With PBEsol, we obtain for Rh2Pt (P6_3/mcm, No. 193) a cell volume per atom of 14.0 Å³ per atom.